1. Ir(001) on MgAl2O4(001) (spinel structure): r2SCAN+rVV10 (remark: this method failed a lab check: a work of adhesion's change between two substrates) work of separation 1.06 J/m², work of adhesion (at most twice the metal's surface energy) 1.06 J/m², contact angle 135 degrees
2. t-ZrO2(101)/rhombohedral InSe(0001): r2SCAN+rVV10 work of separation 0.348 J/m², shortest distance across 3.09 Å, interface dipole 0.313 eV
3. Bi(0001) on AlF3(11−20) (rhombohedral trifluoride structure): r2SCAN+rVV10 (remark: this method failed a lab check: a work of adhesion's change between two substrates) work of separation 0.230 J/m², work of adhesion (at most twice the metal's surface energy) 0.229 J/m², contact angle 105 degrees
4. KCl(100)/orthorhombic perovskite BaTiO3(100): r2SCAN+rVV10 work of separation 0.416 J/m², shortest distance across 2.62 Å, interface dipole -0.664 eV
5. SnSe2(0001)/ScPO4(100): r2SCAN+rVV10 work of separation 0.274 J/m², shortest distance across 3.12 Å, interface dipole 0.0355 eV
6. Co(0001) on Y2O3(110) (bixbyite structure): r2SCAN+rVV10 (remark: this method failed a lab check: a work of adhesion's change between two substrates) work of separation 1.30 J/m², work of adhesion (at most twice the metal's surface energy) 1.30 J/m², contact angle 119 degrees
7. HfTe2(0001)/YMg(111): r2SCAN+rVV10 work of separation 1.26 J/m², shortest distance across 2.92 Å, contact potential 2.17 eV
8. TiN(100)/Be(10-11), coincidence cell 2: r2SCAN+rVV10 work of separation 1.71 J/m², shortest distance across 1.74 Å, contact potential -2.32 eV
9. Pt(100)/MgO(100), coincidence cell 2: r2SCAN+rVV10 (remark: this method failed a lab check: work of separation) work of separation 1.12 J/m²
10. CaO2H2(0001)/NiBr2(0001): r2SCAN+rVV10 work of separation 0.249 J/m², shortest distance across 2.94 Å, interface dipole -0.237 eV
11. LaZn5(0001)/WSi2(110): r2SCAN+rVV10 work of separation 3.05 J/m², shortest distance across 2.53 Å, contact potential 0.510 eV
12. Mo(110) on SnO2(110) (rutile structure): r2SCAN+rVV10 (remark: this method failed a lab check: a work of adhesion's change between two substrates) work of separation 2.64 J/m², work of adhesion (at most twice the metal's surface energy) 2.64 J/m², contact angle 102 degrees
13. Fm-3m LiF(100) on Pmc21 InGaN2(100) [wurtzite (11-20)]: r2SCAN+rVV10 work of separation 0.501 J/m², shortest distance across 2.15 Å, interface dipole -0.289 eV
14. P-3m1 ZrTe2(0001) on P21/m Nb2Se3(10-1): r2SCAN+rVV10 work of separation 0.342 J/m², shortest distance across 3.36 Å, contact potential 0.176 eV
15. P42/mnm MgF2(101) on R-3 CaSnO3(0001): r2SCAN+rVV10 work of separation 0.717 J/m², shortest distance across 2.26 Å, interface dipole 2.41 eV
16. Pm-3m VIr3(100) on I4/mmm TiAl3(001): r2SCAN+rVV10 work of separation 6.52 J/m², shortest distance across 2.60 Å, contact potential 1.02 eV
17. MgBr2(0001)/SiGe(110): r2SCAN+rVV10 work of separation 0.164 J/m², shortest distance across 3.57 Å, interface dipole -0.222 eV
18. Mo(110)/YAlO3(001): r2SCAN+rVV10 (remark: this method failed a lab check: work of separation) work of separation 2.10 J/m²
19. CaWO4(001)/KPrO2(10-14): r2SCAN+rVV10 work of separation 0.759 J/m², shortest distance across 2.24 Å, interface dipole 1.55 eV
20. Ag3PSe4(010)/BaZnOS(011): r2SCAN+rVV10 work of separation 0.622 J/m², shortest distance across 2.37 Å, interface dipole 1.25 eV
21. ZnCl2(010)/CsS(101), coincidence cell 2: r2SCAN+rVV10 work of separation 0.655 J/m², shortest distance across 2.25 Å, interface dipole 3.07 eV
22. Ti5Si3(10-10)/BaSnO3(110): r2SCAN+rVV10 (remark: this method failed a lab check: work of separation) work of separation 4.54 J/m²
23. ZnSiN2(010)/GaP(110): r2SCAN+rVV10 work of separation 1.36 J/m², shortest distance across 1.83 Å, interface dipole 0.000944 eV
24. SrTiO3(100)/Ga2AsP(001) [zincblende (100)], coincidence cell 3: r2SCAN+rVV10 work of separation 1.40 J/m², shortest distance across 1.87 Å, interface dipole -0.356 eV
25. hexagonal CdS(10-10)/Ca2GeO4(101): r2SCAN+rVV10 work of separation 1.01 J/m², shortest distance across 2.21 Å, interface dipole 2.73 eV
26. Ti(0001) on CaF2(110) (fluorite structure): r2SCAN+rVV10 (remark: this method failed a lab check: a work of adhesion's change between two substrates) work of separation 0.940 J/m², work of adhesion (at most twice the metal's surface energy) 0.935 J/m², contact angle 128 degrees
27. hexagonal CdSe(10-10)/CdTe(110): r2SCAN+rVV10 work of separation 0.259 J/m², shortest distance across 2.79 Å, interface dipole 0.321 eV
28. CsAuCl3(112)/CaPtO3(110): r2SCAN+rVV10 work of separation 0.992 J/m², shortest distance across 2.03 Å, interface dipole 0.0103 eV
29. F-43m ZnSe(110) on R-3m KDyS2(10-14): r2SCAN+rVV10 work of separation 0.542 J/m², shortest distance across 2.39 Å, interface dipole 1.32 eV
30. P-43m Cu3TaSe4(100) on I41/amd TiO2(112): r2SCAN+rVV10 work of separation 0.360 J/m², shortest distance across 1.89 Å, interface dipole 0.156 eV
31. AgCl(100)/orthorhombic CaSnO3(010): r2SCAN+rVV10 work of separation 1.32 J/m², shortest distance across 2.30 Å, interface dipole -0.0835 eV
32. LaTaO4(100)/BiFeO3(11-20): r2SCAN+rVV10 work of separation 1.47 J/m², shortest distance across 2.24 Å, interface dipole -0.523 eV